First-principles data

## orthorhombic Rh$_2$B in Pnnm, no. 58
HSE06 hybrid DFT results
heat of formation: -0.39 eV per atom

## tetragonal RuRh$_3$ in P4/mmm, no. 123
r2SCAN meta-GGA results
heat of formation: 0.02 eV per atom

## tetragonal ScTiCuGa in P4mm, no. 99
HSE06 hybrid DFT results
heat of formation: -0.34 eV per atom

## MgZnS2 in I41/amd
DFT-LDA results
heat of formation: -1.17 eV per atom

## rhombohedral Lu$_2$Se$_3$ (lutetium(III) selenide) in R-3c, no. 167
MACE-MPA-0+D3(BJ) (machine-learned potential) results
heat of formation: -1.88 eV per atom

## BaNi3Ga2 in P6/mmm
AM05 results
heat of formation: -0.29 eV per atom

## Ti3ReAu2 in P4/mmm
OFR2 results
heat of formation: -0.47 eV per atom

## YScGeO5 in C2/c
rVV10 results
remark: doubtful: it includes the strain energy of another functional's geometry
heat of formation: -2.99 eV per atom

## tetragonal LiLa$_2$AuO$_2$Se$_2$ in P-4m2, no. 115
DFT (PBEsol) results
heat of formation: -2.21 eV per atom

## tetragonal Ba$_2$SrRuSe$_6$ in I4/m, no. 87
HSE06 hybrid DFT results
remark: doubtful: it includes the strain energy of another functional's geometry
heat of formation: -1.28 eV per atom

## orthorhombic Fr$_4$BiAsSb$_4$ in Fmm2, no. 42
HSE06 hybrid DFT results
heat of formation: -0.37 eV per atom

## tetragonal RbCaH$_2$F in P4/mmm, no. 123
WC results
heat of formation: -1.58 eV per atom

## LiRhS2 in R-3m
RPA@r2SCAN results
heat of formation: -0.95 eV per atom

## tetragonal CoNi$_2$Ga$_3$ in P4/mmm, no. 123
DFT-LDA results
remark: doubtful: it includes the strain energy of another functional's geometry
heat of formation: -0.41 eV per atom

## orthorhombic GaAlPN in Pmm2, no. 25
PET-MAD-S 1.6 (machine-learned potential) results
heat of formation: -0.62 eV per atom

## hexagonal KLiTe in P-6m2, no. 187
r2SCAN meta-GGA results
heat of formation: -1.20 eV per atom

## cubic LiHfRhPb in F-43m, no. 216
SCAN results
heat of formation: -0.62 eV per atom

## tetragonal SrScGa in P4/nmm, no. 129
GAM results
remark: doubtful: it relaxed to a cell whose proportions differ from the given one's by over 8%
heat of formation: -0.10 eV per atom

## trigonal SrLaAg$_2$P$_2$ in P-3m1, no. 164
r2SCAN+SOC results
heat of formation: -0.91 eV per atom

## tetragonal TaV$_2$Ga in P4/mmm, no. 123
RPA@r2SCAN results
heat of formation: -0.20 eV per atom

## monoclinic MgZn$_3$Se$_2$Te$_2$ in C2, no. 5
r2SCAN meta-GGA results
heat of formation: -0.82 eV per atom

## tetragonal RhIn$_6$ in P4/mmm, no. 123
DFT (PBEsol) results
heat of formation: -0.10 eV per atom

## tetragonal ZnSc$_3$Ru$_2$ in P4/mmm, no. 123
DFT (PBEsol) results
heat of formation: -0.52 eV per atom

## monoclinic Y$_2$Se$_3$ (yttrium(III) selenide) in C2/m, no. 12
r2SCAN meta-GGA results
heat of formation: -2.21 eV per atom

## rhombohedral Ga$_3$Al$_2$P$_2$N$_3$ in R3m, no. 160
PET-MAD-S 1.6 (machine-learned potential) results
heat of formation: -0.55 eV per atom

## LaInGe in C2/m
r2SCAN+D3(BJ) results
remark: doubtful: it includes the strain energy of another functional's geometry
heat of formation: -0.70 eV per atom

## tetragonal ZrTiGe in I4/mmm, no. 139
TPSS results
heat of formation: -0.80 eV per atom

## VHf2NbC4 in Pmmm
DFT (PBEsol) results
heat of formation: -0.70 eV per atom

## monoclinic K$_2$PdO$_3$ in C2/m, no. 12
r2SCAN+rVV10 results
heat of formation: -1.08 eV per atom

## orthorhombic lanthanum cuprate
HSE06 hybrid DFT results
heat of formation: -2.62 eV per atom

## triclinic OsSi$_4$P$_4$ in P1, no. 1
PET-OMAD-S (machine-learned potential) results
heat of formation: -0.37 eV per atom

## orthorhombic BaMgSeS in Pmm2, no. 25
HSE06 hybrid DFT results
heat of formation: -1.86 eV per atom